Calculated properties

| Compound | Symmetry | System | Functional | Remark | Result |
|---|---|---|---|---|---|
| CdGeK2S4 | #121 | - | r²SCAN | - | E_form -1.03 eV per atom |
| Co3Rh2 | #139 | - | GGA-PBEsol | - | polycrystalline transverse sound velocity 3.459 km s⁻¹; elastic Debye temperature θ_D 504.3 K |
| Ni3Rh2 | - | (0001) film, about 10 Å thick ({111} on the underlying cubic axes) | PBEsol+SOC | - | magnetic moment per atom 0.70 μ_B/atom |
| Al2C2CrNb3 | #156 | (11-20) surface plane, 6.1 Å film | GGA-PBEsol | - | E_surf 2.82 J m⁻² |
| BaO8SrW2 | #119 | (100) surface plane, 11.8 Å film | HSE | - | nearest-neighbor distance averaged over all atoms 1.905 angstrom; separation of the film's two opposite outermost atomic planes 10.60 angstrom; minimum interatomic distance 1.740 angstrom |
| RuZr4 | #87 | (101) surface plane, 12.1 Å film | r2SCAN+SOC | - | DOS within ~0.2 eV of E_F 1.008 states/eV per atom |
| Ga2Ir2La | #129 | (100) surface plane, 6.4 Å film | MS-PBEl | - | work function Φ 3.93 eV |
| Mo2Ti3 | #166 | - | WC | doubtful: it includes the strain energy of another functional's geometry | E_form -0.12 eV per atom |
| Hf4In5Sc | #123 | - | r²SCAN | - | DOS within ~0.4 eV of E_F 0.618 states/eV per atom |
| CGe4Sn3 | #156 | (11-20) surface plane, 6.1 Å film | r²SCAN | doubtful | DOS within ~0.2 eV of E_F 0.223 states/eV per atom |
| In4GaNAs4 | I-4 | (100) surface, 18.2 Å film | GGA-PBEsol | - | ionisation energy 4.85 eV |
| In5Se | Cm | (010) surface, 3.8 Å film | LDA | doubtful: it includes the strain energy of another functional's geometry | E_surf 0.56 J m⁻² |
| Ag8In2Sn | #12 | - | GGA-PBEsol | - | lowest Γ-point phonon frequency excluding acoustic modes (imaginary reported as negative) 61.07 cm⁻¹ |
| HfZr2S3Se3 | - | neutral S vacancy (next to 1 Hf and 2 Zr) in a sheet, 27-atom cell, from the pure elements | r²SCAN | doubtful | defect formation enthalpy ΔH_f 3.78 eV |
| Pd2PtSe3Te3 | - | sheet | GGA-PBEsol | doubtful | EA 4.11 eV |
| FeIn3 | #136 | - | GGA-PBEsol | doubtful: two programs disagree under PBEsol | k at 589 nm 2.113 |
| PtPd3Se8 | C2/m | neutral Pd vacancy (site 1 of 2), 36-atom cell | rVV10 | - | DOS within ~0.4 eV of E_F 0.416 states/eV per atom |
| Cd2Hg2SSe3 | #156 | (11-20) surface plane, 4.3 Å film | r²SCAN | - | E_surf 0.22 J m⁻² |
| Pb4S2SeTe | #6 | neutral S monovacancy (V_S) (site 1 of 2), 32-atom cell, from the pure elements | LDA | doubtful: it includes the strain energy of another functional's geometry | defect formation enthalpy ΔH_f 2.48 eV |
| Rh3Ru | #194 | (10-10) surface plane, 9.3 Å film | GGA-PBEsol | doubtful | DOS within ~0.2 eV of E_F 1.710 states/eV per atom |
| MgSe3Zn2 | #119 | (100) surface plane, 10.1 Å film | r2SCAN+D3(BJ) | - | EA 3.49 eV |
| yttrium tetraboride | #127 | - | EV93 | - | DOS within ~0.4 eV of E_F 0.116 states/eV per atom |
| rubidium copper trichloride | #140 | (100) surface plane, 10.5 Å film | r²SCAN | - | work function Φ 6.51 eV |
| Al8CoCuRu6 | #123 | neutral Ru monovacancy (V_Ru) (site 1 of 4), 32-atom cell, from the pure elements | r²SCAN | - | defect formation enthalpy ΔH_f 1.53 eV |